Calculated properties

- hydrogen-terminated 4H-SiC (000-1) with bilayer-height steps, reaction H* + H* → H2(g) (recombinative desorption) at an atom of a step's edge and a top atom bonded to it (Si-H and C-H), surface cell area 2.62 nm²: HSE06-D3(BJ)//r²SCAN+rVV10 (remark: r2SCAN+rVV10 missed its lab check on barriers) activation barrier 3.45 eV, reverse barrier (from the adsorbed products) 0.53 eV
- α-cristobalite SiO2(101) with 4.9 F per nm², etch step (*O)3SiF + CF3(g) → (*O)2SiF• + *OCF3 (CF3• breaking the Si-O back bond, from the O side), 1.63 nm² cell: ωB97M-V//r²SCAN+rVV10 with a CCSD(T) cluster correction (remark: this method missed its lab check on barriers; semilocal DFT tends to lower or remove radicals' barriers) activation barrier (from the adsorbed state) 3.56 eV, transition-state energy (relative to the separated reactants) 3.37 eV, overall barrier (largest rise from any state to a later one) 3.56 eV
- Ge (space group Fd-3m), in tension along [100], other stresses relaxed: r²SCAN transverse strain (along [010], at 1% tensile strain) -0.3 %, transverse strain (along [010], at 2.5% tensile strain) -0.6 %, transverse strain (along [010], at 5% tensile strain) -1.2 %, transverse strain (along [010], at 7.5% tensile strain) -1.6 %, transverse strain (along [010], at 10% tensile strain) -1.9 %, transverse strain (along [010], at 12.5% tensile strain) -2.3 %
- N on O's site with added F near the interface of amorphous SiO2 on amorphous InGaZnO4 (model 2), 3.5 Å from interface 1 on the amorphous InGaZnO4 side: HSE (remark: one site in one model; a metastable level; the glass itself may hold the carrier; a lower electronic state wasn't relaxed; includes a wider rearrangement of the stack; an unsure charge correction; this method missed its lab check) transition level above valence band of amorphous InGaZnO4 (+3/+2) 2.40 eV, transition level above valence band of amorphous InGaZnO4 (+2/+1) 1.92 eV
- clean (0001) facet of Ru, reaction RuO4 → RuO3* + O* at a full inhibitor layer of trimethylamine (bound by NMe3 → C3H8N* + ½ H2; 3.2 per nm²), less one molecule per cell,, 1.57 nm² surface unit cell: r²SCAN+rVV10 (remark: an unconfirmed saddle) Bader charge of the reacting O atom at the transition state -0.99 e
- gas-phase reaction Zn(NEt2)2 + H2O → Zn(NEt2)(OH) + HNEt2: CCSD(T)//PBE0-D3(BJ) (remark: not checked against measurements) reaction enthalpy at 298 K -6.7 kJ/mol
- amorphous In-Ga-Zn oxide (In:Ga:Zn = 1:3:2), Ga atom (bonded to 4 O at 1.80 to 1.86 Å), defect-free, quenched sample 5: LAK on r²SCAN geometries (remark: such values missed their lab check; a learned potential made the glass) quadrupole coupling C_Q of ⁷¹Ga -13.5 MHz
- O-deficient, Sr-doped monoclinic ZrO2 (P21/c), 6.25% of cation sites holding Sr and 3.12% of O sites empty for charge neutrality, no applied stress, one SQS realization with cell contents Zr30Sr2O62: r²SCAN+rVV10 density 5.683 g/cm³, effective polar phonon frequency 324 cm-1
- polar orthorhombic (Pca21) Hf0.5Zr0.5O2 with Gd on 6.25% of the cation sites and compensating vacancies on 1.56% of the O sites, (111) film, biaxial strain ε = +2%, one quasi-random cation arrangement in a Hf15Zr15Gd2O63 cell: GGA-PBEsol (remark: not checked against measurements) mean static permittivity (at fixed strain) 28.1, static permittivity normal to the film (at fixed strain) 26.6, mean optical permittivity 5.25, static permittivity along the long axis a (at fixed strain) 22.8, static permittivity along b (at fixed strain) 29.7, static permittivity along the polar axis c (at fixed strain) 31.9
- SrRuO3/t-PbTiO3 (P4mm)/SrRuO3 (001) junction with RuO2-terminated electrodes at zero bias (short circuit), abrupt interfaces, cubic perovskite SrRuO3 strained to match a single-domain, PbO-terminated film of 17 cation planes, biaxial film strain -1%: PBEsol with a finer k-mesh on r²SCAN+rVV10 geometries (remark: the same calculation in r2SCAN+rVV10 missed its lab check; sensitive to spin; carriers spilled into the film in r2SCAN+rVV10, so barriers and fields reflect a pinned band edge, not the interface; includes any change in the interface's bonding) change in the electron barrier on polarization switching (pointing away from the electrode minus toward it) 1.22 eV
- interstitial H in a-InGaZnO4 at a reduced density of 4.75 g/cm³, In-bound H in charge state -1, bond length 1.71 Å, min. H···O separation 2.71 Å: r²SCAN (remark: a learned potential made the glass; this method's wavenumbers just missed their lab check) highest harmonic wavenumber of H 1832 cm-1, Bader charge of H -0.31 e
- amorphous In-Zn mixed oxide with a molar In-to-Zn ratio of 2:1, O atom (neighbours In at 2.13 Å (which has 4 O), In at 2.14 Å (5 O), In at 2.20 Å (6 O), In at 2.23 Å (6 O); 3.53 Å from the defect) at an O vacancy holding one H (charge 0; as H on metal; the missing O was bonded to 2 In and 1 Zn; nearest metals In at 2.0 Å, In at 2.0 Å, Zn at 3.0 Å, Zn at 3.3 Å and In at 3.7 Å): HSE06 on r²SCAN geometries (remark: a learned potential made the glass; it may ionize in a larger cell; this form is never the stable one in HSE06) net s spin on the atom (in its PAW sphere) 0.005 electrons, net p spin on the atom (in its PAW sphere) 0.052 electrons
- reaction Ir(acac)3(g) + 5/8 chd(g) → Ir(s) + 9/8 C6H6(g) + 29/8 CH3CHO(g) + 19/8 CH2CO(g), acac: acetylacetonate, chd: 1,3-cyclohexadiene: rev-vdW-DF2 (remark: this method missed its lab check, putting depositions too far uphill) electronic reaction energy 4.19 eV, reaction free energy with each gas at 1 bar (200 °C) -1.01 eV, reaction free energy with each gas at 1 bar (300 °C) -1.96 eV, reaction free energy with each gas at 1 bar (400 °C) -2.91 eV
- titanium(IV) carbide (TiC) (space group Fm-3m), silver diffusing by the vacancy mechanism, substitutional on the C site, paired with V_C: PBEsol on r²SCAN geometries (remark: not checked against measurements) solute-vacancy binding energy (positive if they attract) 0.12 eV
- wurtzite gallium mononitride (space group P6_3mc), oxygen-fluorine pair (O_N–F_i), charge +1, spin 1/2, about C1 symmetry, nucleus: N with 3 Ga at 1.89 to 1.95 Å, with the most spin: DD-PBE0 on HSE06 geometries (remark: this charge is never the stable one) isotropic ¹⁴N hyperfine coupling a 29.7 MHz, axial ¹⁴N hyperfine coupling b (A∥ = a + 2b) 38.6 MHz, quadrupole coupling eQVzz/h of ¹⁴N 4.01 MHz, net spin on the atom (in its Voronoi cell) 0.798 electrons
- O vacancy binding two H atoms in amorphous In-Zn-O (In:Zn = 1:3): HSE (remark: a learned potential made the glass; not checked against measurements; the RPA puts such levels lower in energy) standard deviation over sites of the transition level (+2/0) 0.19 eV, standard deviation over sites of the transition level (+2/0, after any downhill hop at each charge) 0.11 eV
- amorphous Al2O3 bearing 7.2 OH groups per square nanometer, C atom (bonded to 3 H and C) of intact adsorbed EtOH, coverage 0.90 × 10¹⁴ cm⁻²: r²SCAN on r²SCAN+rVV10 geometries (remark: one small patch, and a learned potential made the glass; the surface is metastable, as it has a lower form) Bader charge of C (ground state) 0.00 e, Bader charge of C (with the core hole, counting its charge) -1.09 e, adsorbate's gain of Bader electrons with the core hole (which overstates the charge transfer) 0.07
- the gas-phase dissociative ionization e⁻ + HfCl2(NEt2) → HfCl2⁺ + NEt2 + 2 e⁻: B2GP-PLYP-D3(BJ)//ωB97X-D3(BJ) (remark: not checked against measurements) thermochemical threshold energy at 0 K 11.67 eV
- substrate-free ZrO2 film 4 cation layers thick, cut parallel to the (001) plane of the monoclinic P21/c crystal, 27 Å² surface cell, 2 × (one O swapped for 2 F) on each of the top and bottom faces: r²SCAN+rVV10 (remark: not checked against measurements; the k-mesh can miss a band edge) ionisation energy (mean of both faces) 9.48 eV, electron affinity (mean of both faces) 5.01 eV, computed band gap (counting any surface states) 4.47 eV
- a 3-atom Cu cluster on Si(100)-(2×1), with one OH and one H on each dimer, and every OH on the same side of the row, lowest form found, unreacted with the surface: GGA-PBEsol (remark: the same calculation in r2SCAN+rVV10 missed its lab check; an atom lies within the surface; includes the cost of raising sunken adatoms to the surface; rests on an intact structure that is metastable against reacting with the surface; the flat form isn't level) binding energy per atom against isolated adatoms (positive if bound) 0.22 eV, energy to detach one atom as an isolated adatom 0.53 eV
- gas-phase electron-impact dissociative ionization e + CF3CN → CF3⁺ + CN + 2e, parent molecule: trifluoroacetonitrile: ωB97M-V//ωB97X-D3(BJ) thermochemical threshold energy at 0 K 14.02 eV
- formation of the F⁺ fragment ion from gaseous TaF2(NH2)⁺ by neutral loss of TaF(NH2): ωB97M-V//ωB97X-D3(BJ) (remark: not checked against measurements; a ground state's spin is unsure) dissociation energy at 0 K 16.76 eV
- an As dangling bond (backed by one As, one Ga and one In) near the interface of Al2O3 on As-terminated In0.5Ga0.5As(001), 1.3 Å into the In0.5Ga0.5As from interface 1, the upper As-terminated (001) face of In0.5Ga0.5As against Al2O3, total charge 0, reaction: As-H + H2O → As-OH + H2: r²SCAN + transition-state theory with a kT/h prefactor (remark: one path at one site in one model; an end point may not be fully relaxed; more than one step, with one saddle converged; the path dips below its end; not checked against measurements) log10 of the zero-point-corrected reverse rate per second (at 125 °C) -1.5, log10 of the zero-point-corrected reverse rate per second (at 400 °C) 4.6
- clean Si(001)-(2×1), reaction AsH3(g) → AsH2* + H* (dissociative adsorption; AsH2 goes to the Ga atom and H to the Si atom) at the two atoms of one dimer (bare Si and bare Ga), surface cell area 2.36 nm²: rev-vdW-DF2//r²SCAN+rVV10 (remark: not checked against measurements; the adsorbed state is at another site) adsorption energy before reaction (negative if bound) -0.77 eV
- clean TiN(100), reaction BuCN → C5H8N* + H* (by C-H scission, on the surface's metal atoms; BuCN = pentanenitrile), 1.16 nm² surface unit cell: rev-vdW-DF2//r²SCAN+rVV10 (remark: not checked against measurements) reaction energy (from the separated reactants to the adsorbed products) -0.60 eV
- bare monoclinic HfO2(001), surface Hf atom (bonded to 5 O; 0.9 Å below the surface's top heavy atom; one of 4 alike): PBEsol ΔSCF on r²SCAN+rVV10 geometries (remark: its lab check passed, but had no case like this; the surface is metastable, as it has a lower form; less sure for a transition metal in a compound) core-level Hf 4f7/2 binding-energy shift (relative to the substrate's own line) 0.06 eV
- the gas-phase dissociative ionization e⁻ + Si2H5 → SiH2⁺ + SiH3 + 2 e⁻: r²SCAN-D4//ωB97X-D3(BJ) (remark: not checked against measurements) thermochemical threshold energy at 0 K 11.52 eV
- pre-reactive complex in the gas-phase reaction of Al(CH3)3 with Si(NH2)4 to give Al(CH3)2(NH2) and Si(CH3)(NH2)3, singlet; second reactant: a molecular model of an amino group; surface modeled: silicon nitride: ωB97X-D3(BJ) entropy at 298 K and 1 bar relative to the separated reactants -167.9 J/(mol K), total Hirshfeld charge on the first reactant's atoms -0.29 e
- gas-phase reaction La(NMe2)3 + NH3 → La(NH2)(NMe2)2 + HNMe2: PBE0-D3(BJ) (remark: not checked against measurements; the saddle lies below the separated products; the reactants first form a complex; the barrier from the reactants' complex may be much higher) activation enthalpy at 298 K (one step, from separated reactants) -41.9 kJ/mol, activation entropy at 298 K and 1 bar (one step, from separated reactants) -142 J/(mol K)
- Cu2O(100) model of the Cu native oxide, with 5.6 bridging OH sites per nm², H2O adsorbed on a full inhibitor layer of butylphosphonic acid (bound by BuPO3H2 + OH* → PC4H10O3* + H2O; 5.6 per nm²), 1.43 nm² surface unit cell: transition-state theory on r²SCAN+rVV10 (remark: this method missed its lab check on layers' densities and losses) Arrhenius activation energy of molecular desorption (250 °C) 0.05 eV, log10 of the prefactor of molecular desorption in s⁻¹ (250 °C) 13.5, log10 of the rate constant of molecular desorption in s⁻¹ (150 °C) 12.9, log10 of the rate constant of molecular desorption in s⁻¹ (250 °C) 13.0, log10 of the rate constant of molecular desorption in s⁻¹ (350 °C) 13.1, log10 of the rate constant of molecular desorption in s⁻¹ (450 °C) 13.1
- H interstitial in amorphous In-Ga-Zn-O (In:Ga:Zn = 1:2:1), simulation cell of 171 atoms, sample ID 7, Fermi level at the conduction band bottom, energies vs. ½H2: HSE06 (relaxed in HSE06) (remark: a learned potential made the glass; the activation energy is too high, to judge by measurements) lowest formation energy plus long-range migration barrier (charge +1) 0.62 eV
- substrate-free Hf0.5Zr0.5O2 film 5 cation layers thick, cut parallel to the (111) plane of the monoclinic P21/c crystal, clean slab, biaxial strain ε = +1.5%, Hf planes alternating with Zr planes: PBEsol on r²SCAN+rVV10 geometries (remark: not checked against measurements) surface energy (mean of both faces, relative to the equally strained crystal) 1.39 J/m², energy relative to the bulk monoclinic (P21/c) phase without strain 453.4 meV per cation, energy of the equally strained crystal that it was cut from relative to the bulk monoclinic (P21/c) phase without strain 14.7 meV per cation, magnitude of the difference between its faces' vacuum levels 0.01 eV